First-principles data

GGA-PBEsol gives Ce4Pt3Au (space group Pmm2, No. 25) a net spin moment of 0.25 Bohr magnetons per atom.

GGA-PBEsol gives Ni5Al3 (space group Cmmm, No. 65) an average DOS within approximately ±0.2 eV of the Fermi level of 0.475 states/eV per atom.